Simulation summary

Q: What does DFT (PBEsol) give for bismuth on the sulfur site (site 1 of 5) in Cd₃Hg₃S₅Se (P3m1, no. 156) (6.67% Bi doping) (remark: doubtful: the moment doesn't fit the electron count, so bands are partly filled on this k-mesh)?
A: The net μ_spin per cell is 0.559 Bohr magnetons and the largest single-site spin moment (m_max) is 0.119 Bohr magnetons.

Task: estimate the optB88-vdW result for Nb substituting for Zr in HfTiZr2O8 (Fmm2) (1 in 4).
Answer: net μ_spin per cell 1 Bohr magnetons and largest single-site spin moment (m_max) 0.563 Bohr magnetons

Q: What does rev-vdW-DF2 give for antimony on the chromium site in chromium silicon telluride (CrSiTe₃) (R3̄, no. 148) (on 1 of 6 sublattice sites)?
A: The net μ_spin per cell is 15 Bohr magnetons and the largest single-site spin moment (m_max) is 3.044 Bohr magnetons.

Task: estimate the DFT (r2SCAN) result for a neutral vacancy on the cadmium sublattice in spinel cadmium indate (supercell of 28 atoms).
Answer: net μ_spin per cell 2 Bohr magnetons and largest single-site spin moment (m_max) 0.431 Bohr magnetons

Task: estimate the PBE+D3(BJ) result for bromine on the selenium site (site 1 of 3) in Ga₄Se₃Te (P3m1, no. 156) (+2.4% biaxial strain in the (0001) plane, 1/12 doping) (remark: doubtful: the moment doesn't fit the electron count, so bands are partly filled on this k-mesh).
Answer: net μ_spin per cell 0.556 Bohr magnetons and largest single-site spin moment (m_max) 0.027 Bohr magnetons

Task: estimate the DFT-LDA result for chlorine on the sulfur site (site 2 of 2) in 4H-zinc(II) sulfide (biaxial ε_∥ = +2.4% on (0001), 25% Cl) (remark: doubtful).
Answer: net μ_spin per cell 0.000 Bohr magnetons and largest single-site spin moment (m_max) 0.000 Bohr magnetons

Q: What does DFT (r2SCAN) give for a neutral vacancy on the arsenic sublattice (next to 4 Al) in Al₂As₂GaP (P3m1, no. 156) (supercell of 24 atoms) (remark: doubtful: the moment doesn't fit the electron count, so bands are partly filled on this k-mesh)?
A: The net μ_spin per cell is 0.782 Bohr magnetons and the largest single-site spin moment (m_max) is 0.059 Bohr magnetons.

Q: What does rSCAN give for lead on the indium site (site 1 of 2) in Ga₂In₂Se₃Te (P3m1, no. 156) (on 1 of 8 sublattice sites) (remark: doubtful: the moment doesn't fit the electron count, so bands are partly filled on this k-mesh)?
A: The net μ_spin per cell is 0.773 Bohr magnetons and the largest single-site spin moment (m_max) is 0.114 Bohr magnetons.

Q: What does r2SCAN+D3(BJ) give for a neutral Al-on-S antisite in Al4Se3S (Cm) (32-atom cell)?
A: The net μ_spin per cell is 0.998 Bohr magnetons and the largest single-site spin moment (m_max) is 0.076 Bohr magnetons.

Task: estimate the DFT (PBE) result for phosphorus on the sulfur site (site 1 of 3) in AgLa₃S₇Si (P6₃, no. 173) (3.57% P doping).
Answer: net μ_spin per cell 1.002 Bohr magnetons and largest single-site spin moment (m_max) 0.244 Bohr magnetons

Q: What does r2SCAN+D3(BJ) give for a neutral vacancy on the antimony sublattice in barium antimonate (BaSb₂O₆) (P3̄1m, no. 162) (supercell of 27 atoms)?
A: The net μ_spin per cell is 5 Bohr magnetons and the largest single-site spin moment (m_max) is 0.632 Bohr magnetons.

Task: estimate the PBEsol+D3 result for neutral interstitial phosphorus in CdNaP (P6₃mc, no. 186) (supercell of 24 atoms) (remark: doubtful: the moment doesn't fit the electron count, so bands are partly filled on this k-mesh).
Answer: net μ_spin per cell 0.643 Bohr magnetons and largest single-site spin moment (m_max) 0.079 Bohr magnetons

Q: What does DFT (r2SCAN) give for lanthanum on the strontium site in O₆Sr₂TiZr (I4/m, no. 87) (on 1 of 8 sublattice sites) (remark: doubtful: the moment doesn't fit the electron count, so bands are partly filled on this k-mesh)?
A: The net μ_spin per cell is 0.761 Bohr magnetons and the largest single-site spin moment (m_max) is 0.145 Bohr magnetons.

Task: estimate the DFT (PBEsol) result for a neutral vacancy on the potassium sublattice (4-fold site) in K₃O₈Ta (I4̄2m, no. 121) (supercell of 24 atoms).
Answer: net μ_spin per cell 0.999 Bohr magnetons and largest single-site spin moment (m_max) 0.093 Bohr magnetons

Q: What does DFT (r2SCAN) give for N substituting for O in LiCrO2 (C2/m) (1 in 16)?
A: The net μ_spin per cell is 1 Bohr magnetons and the largest single-site spin moment (m_max) is 2.393 Bohr magnetons.

Task: estimate the PW91 result for cobalt on the lithium site in lithium nitrate (LiNO₃) (R3̄c, no. 167) (on 1 of 8 sublattice sites).
Answer: net μ_spin per cell 2 Bohr magnetons and largest single-site spin moment (m_max) 1.915 Bohr magnetons

Task: estimate the r2SCAN0 result for indium on the silicon site (site 1 of 2) in GeO₈Si₂Sn (Cmm2, no. 35) (on 1 of 4 sublattice sites) (remark: doubtful).
Answer: net μ_spin per cell 0.500 Bohr magnetons and largest single-site spin moment (m_max) 0.185 Bohr magnetons

Task: estimate the PBE+D3 result for a neutral vacancy on the aluminum sublattice (site 1 of 4) in Al₄SSeTe₂ (P3m1, no. 156) (supercell of 32 atoms) (remark: doubtful).
Answer: net μ_spin per cell 0.442 Bohr magnetons and largest single-site spin moment (m_max) 0.077 Bohr magnetons

Task: estimate the DFT (PBEsol) result for zinc on the aluminum site (site 2 of 2) in Al₂GaInO₆ (R3, no. 146) (on 1 of 8 sublattice sites).
Answer: net μ_spin per cell 0.999 Bohr magnetons and largest single-site spin moment (m_max) 0.090 Bohr magnetons

Task: estimate the TPSS result for titanium on the gallium site (site 1 of 2) in defect chalcopyrite mercury gallium selenide (I4̄, no. 82) (25% Ti doping).
Answer: net μ_spin per cell 0.958 Bohr magnetons and largest single-site spin moment (m_max) 0.724 Bohr magnetons

Task: estimate the hybrid DFT (HSE06) result for bromine on the sulfur site (next to 3 Sb) in a sheet of Bi₂S₃Sb₂Te₃ (on 1 of 6 sublattice sites) (remark: doubtful).
Answer: net μ_spin per cell 0.000 Bohr magnetons and largest single-site spin moment (m_max) 0.000 Bohr magnetons

Q: What does DFT (PBE) give for N substituting for O (site 2 of 6) in HfZr3O8 (Amm2) (12.5% N)?
A: The net μ_spin per cell is 1 Bohr magnetons and the largest single-site spin moment (m_max) is 0.265 Bohr magnetons.

Task: estimate the DFT-LDA result for iron on the molybdenum site (site 2 of 3) in Mo₃Se₈W (Pmm2, no. 25) (on 1 of 6 sublattice sites).
Answer: net μ_spin per cell 2 Bohr magnetons and largest single-site spin moment (m_max) 1.751 Bohr magnetons

Task: estimate the DFT (PBEsol) result for a neutral vacancy on the arsenic sublattice (site 2 of 5) in As₅In₆P (P3m1, no. 156) (supercell of 36 atoms) (remark: doubtful: the moment doesn't fit the electron count, so bands are partly filled on this k-mesh).
Answer: net μ_spin per cell 0.625 Bohr magnetons and largest single-site spin moment (m_max) 0.035 Bohr magnetons

Task: estimate the DFT (PBEsol) result for a neutral vacancy on the hydrogen sublattice (next to 1 P) in FH₄P (P6₃mc, no. 186) (supercell of 36 atoms).
Answer: net μ_spin per cell 1 Bohr magnetons and largest single-site spin moment (m_max) 0.100 Bohr magnetons

Q: What does TPSS give for zinc on the boron site in BMgO₃Rb (P6₃/mmc, no. 194) (on 1 of 6 sublattice sites)?
A: The net μ_spin per cell is 0.926 Bohr magnetons and the largest single-site spin moment (m_max) is 0.138 Bohr magnetons.

Q: What does DFT (PBEsol) give for boron on the germanium site (6-fold site) in Ge₃N₈Si₃ (Imm2, no. 44) (on 1 of 6 sublattice sites)?
A: The net μ_spin per cell is 0.998 Bohr magnetons and the largest single-site spin moment (m_max) is 0.176 Bohr magnetons.

Q: What does WC give for manganese on the zinc site in CdTe₂Zn (R3m, no. 160) (25% Mn doping)?
A: The net μ_spin per cell is 5 Bohr magnetons and the largest single-site spin moment (m_max) is 4.244 Bohr magnetons.

Q: What does mBJ give for sulfur on the fluorine site in PdF2-type magnesium fluoride (on 1 of 16 sublattice sites)?
A: The net μ_spin per cell is 1 Bohr magnetons and the largest single-site spin moment (m_max) is 0.714 Bohr magnetons.

Q: What does DFT (PBE) give for silicon on the arsenic site in AsPSnZn (Pmm2, no. 25) (25% Si doping) (remark: doubtful)?
A: The net μ_spin per cell is 0.094 Bohr magnetons and the largest single-site spin moment (m_max) is 0.013 Bohr magnetons.

Q: What does DFT (r2SCAN) give for a neutral vacancy on the cesium sublattice (12-fold site) in Cl₃Cs₂F₃Tl₂ (R3m, no. 160) (supercell of 30 atoms) (remark: doubtful: the moment doesn't fit the electron count, so bands are partly filled on this k-mesh)?
A: The net μ_spin per cell is 0.778 Bohr magnetons and the largest single-site spin moment (m_max) is 0.144 Bohr magnetons.

Task: estimate the optB86b-vdW+U result for a neutral vacancy on the zinc sublattice in Mg₂O₃Zn (P3̄m1, no. 164) (supercell of 24 atoms).
Answer: net μ_spin per cell 2 Bohr magnetons and largest single-site spin moment (m_max) 0.228 Bohr magnetons